DFT results

We ran LC-ωPBE-D3(BJ)/SMD//B3LYP-D4 with no outer waters on [Hg(H2O)6]²⁺ + C3H3N2⁻ = [Hg(C3H4N2)(OH)(H2O)]⁺ + 4 H2O (aqueous) (ligand, in any protonation state: imidazole) (remark: the same calculation in ωB97M-V/SMD missed its lab check; the method's mean absolute error on like measurements is 8.8 log units) and found that its log10 of the binding constant at 25 °C is 35.2.
When the aqueous equilibrium [In(H2O)6]³⁺ + C3H3N2⁻ ⇌ [In(C3H4N2)(OH)(H2O)4]²⁺ + H2O (ligand, in any protonation state: pyrazole) is calculated with ωB97M-V/SMD//B3LYP-D4 with no outer waters (remark: this method missed its lab check; the method's mean absolute error on like measurements is 8.1 log units), the log10 of the binding constant at 25 °C is 24.0 and the standard Gibbs energy of reaction at 25 °C is -136.7 kJ/mol.
When the replacement of H2O in [ZnCl2(H2O)2] by Cl⁻ to form [ZnCl3(H2O)]⁻ in aqueous solution is calculated with PBE0-D3(BJ)/SMD//B3LYP-D4 with no outer waters (remark: the same calculation in ωB97M-V/SMD missed its lab check; the method's mean absolute error on like measurements is 8.8 log units), the log10 of the binding constant at 25 °C is 8.9.
We ran r²SCAN-D4/SMD//B3LYP-D4 with no outer waters on the formation of the neutral complex [Mg(C6H4O2)(H2O)4] from [Mg(H2O)6]²⁺ and C6H4O2²⁻ with release of 2 H2O in aqueous solution (ligand, in any protonation state: catecholate) (remark: the same calculation in ωB97M-V/SMD missed its lab check; the method's mean absolute error on like measurements is 8.8 log units) and found that its log10 of the binding constant at 25 °C is 19.5.
When [In(H2O)6]³⁺(aq) + Cl⁻(aq) ⇌ [InCl(H2O)5]²⁺(aq) + H2O is calculated with PBE0-D3(BJ)/SMD//B3LYP-D4 with 12 explicit outer waters (remark: the same calculation in ωB97M-V/SMD missed its lab check; the method's mean absolute error on like measurements is 2.2 log units), the log10 of the binding constant at 25 °C is 1.1.
We ran r²SCAN-D4/SMD//B3LYP-D4 with no outer waters on the reaction [VOF(H2O)4]⁺ + F⁻ ⇌ [VOF2(H2O)3] + H2O in aqueous solution (remark: the same calculation in ωB97M-V/SMD missed its lab check; the method's mean absolute error on like measurements is 8.8 log units) and found that its log10 of the binding constant at 25 °C is 20.3.
When [Al(H2O)6]³⁺ + NH2OH ⇌ [Al(NH2OH)(H2O)5]³⁺ + H2O in water (ligand, in any protonation state: hydroxylamine) is calculated with r²SCAN-D4/SMD//B3LYP-D4 with 12 explicit outer waters (remark: the same calculation in ωB97M-V/SMD missed its lab check; the method's mean absolute error on like measurements is 1.9 log units), the log10 of the binding constant at 25 °C is 4.7.
When the aqueous equilibrium [Zn(H2O)6]²⁺ + C2H4O7P2⁴⁻ ⇌ [Zn(C2H4O7P2)(H2O)3]²⁻ + 3 H2O (ligand, in any protonation state: 1-hydroxyethane-1,1-diphosphonate) is calculated with PBE0-D3(BJ)/SMD//B3LYP-D4 with no outer waters (remark: the same calculation in ωB97M-V/SMD missed its lab check; the method's mean absolute error on like measurements is 8.8 log units), the log10 of the binding constant at 25 °C is 30.3.
When the aqueous-phase complex formation equilibrium [In(H2O)6]³⁺ + CHN4⁻ ⇄ [In(CHN4)(H2O)5]²⁺ + H2O (ligand, in any protonation state: tetrazolate) is calculated with ωB97M-V/SMD//B3LYP-D4 with 12 explicit outer waters plus a DLPNO-CCSD(T) correction found without them (remark: the same calculation in ωB97M-V/SMD missed its lab check; the method's mean absolute error on like measurements is 2.3 log units), the log10 of the binding constant at 25 °C is 5.7.
We ran PBE0-D3(BJ)/SMD//B3LYP-D4 with 12 explicit outer waters on the aqueous equilibrium [GeCl4(H2O)] + Cl⁻ ⇌ [GeCl5(H2O)]⁻ (remark: the same calculation in ωB97M-V/SMD missed its lab check; the method's mean absolute error on like measurements is 2.2 log units; a species often fell apart among outer waters) and found that its log10 of the binding constant at 25 °C is -1.1.
When [Y(H2O)8]³⁺ + NH2OH ⇌ [Y(NH2OH)(H2O)7]³⁺ + H2O in water (ligand, in any protonation state: hydroxylamine) is calculated with LC-ωPBE-D3(BJ)/SMD//B3LYP-D4 with no outer waters (remark: the same calculation in ωB97M-V/SMD missed its lab check; the method's mean absolute error on like measurements is 8.8 log units), the log10 of the binding constant at 25 °C is 0.8.
We ran r²SCAN-D4/SMD//B3LYP-D4 with no outer waters on the complexation reaction [Bi(H2O)8]³⁺ + C2H6O7P2²⁻ = [Bi(C2H6O7P2)(H2O)6]⁺ + 2 H2O in water (ligand, in any protonation state: 1-hydroxyethane-1,1-diphosphonate) (remark: the same calculation in ωB97M-V/SMD missed its lab check; the method's mean absolute error on like measurements is 8.8 log units) and found that its log10 of the binding constant at 25 °C is 18.6.